Calculated properties

GGA-PBEsol gives wurtzite gallium monophosphide (-1.6% uniaxial strain along [0001]) a strain-induced change in total energy of 3.023 meV atom⁻¹ and a stress along the uniaxial loading direction (positive for tension) of -2.913 GPa.
DFT-LDA gives InGaAsSb (Pmm2) (+1.2% uniaxial strain along [100]) a strain-induced change in total energy of 0.955 meV atom⁻¹ and a stress along the uniaxial loading direction (positive for tension) of 0.902 GPa.
GGA-PBE predicts that SiGe (Imm2) (-2.25% biaxial strain in the (100) plane) has a strain-induced change in total energy of 12.47 meV atom⁻¹ and an average of the two in-plane principal stresses (tension taken as positive) of -4.134 GPa.
GGA-PBEsol gives Mg<sub>2</sub>Zn<sub>2</sub>S<sub>3</sub>Se (P3m1) (+1.6% biaxial strain in the (0001) plane, other dimensions held) a strain-induced change in total energy of 4.693 meV atom⁻¹ and an average of the two in-plane principal stresses (tension taken as positive) of 2.235 GPa.
PET-MAD-S 1.6 (machine-learned potential) gives ZnGeTi<sub>2</sub>O<sub>6</sub> (R3) (-3% biaxial strain in the (0001) plane) a strain-induced change in total energy of 15.53 meV atom⁻¹ and an average of the two in-plane principal stresses (tension taken as positive) of -7.794 GPa.
SevenNet-l3i5 (machine-learned potential) predicts that Pb<sub>3</sub>ZrTi<sub>2</sub>O<sub>9</sub> (P4mm) (+1.5% biaxial strain in the (001) plane) has a strain-induced change in total energy of 1.499 meV atom⁻¹ and an average of the two in-plane principal stresses (tension taken as positive) of 1.026 GPa.
PET-MAD-S 1.6 (machine-learned potential) gives LaZr3Si4 (Pm) (-1.5% biaxial strain in the (001) plane) a strain-induced change in total energy of 5.502 meV atom⁻¹ and an average of the two in-plane principal stresses (tension taken as positive) of -3.115 GPa.
PBEsol+D3(BJ) predicts that Zn<sub>2</sub>PCl (P3m1) (+3% biaxial strain in the (0001) plane, other dimensions held) has a strain-induced change in total energy of 19.20 meV atom⁻¹ and an average of the two in-plane principal stresses (tension taken as positive) of 4.616 GPa.
PBE+D3(BJ) predicts that InGaP2 (P3m1) (+3% uniaxial strain along [11-20]) has a strain-induced change in total energy of 6.173 meV atom⁻¹ and a stress along the uniaxial loading direction (positive for tension) of 2.797 GPa.
GGA-PBEsol gives stannite Cu<sub>2</sub>HgGeS<sub>4</sub> (+2% biaxial strain in the (001) plane, other dimensions held) a strain-induced change in total energy of 7.453 meV atom⁻¹ and an average of the two in-plane principal stresses (tension taken as positive) of 3.140 GPa.
r2SCAN meta-GGA predicts that RbKAs<sub>2</sub>F<sub>12</sub> (P-1) (+1.6% biaxial strain in the (001) plane) has a strain-induced change in total energy of 0.742 meV atom⁻¹ and an average of the two in-plane principal stresses (tension taken as positive) of 0.500 GPa.
DFT-LDA gives Pb3Se2Te (C2/m) (+2% biaxial strain in the (001) plane, other dimensions held) a strain-induced change in total energy of 8.677 meV atom⁻¹ and an average of the two in-plane principal stresses (tension taken as positive) of 2.275 GPa.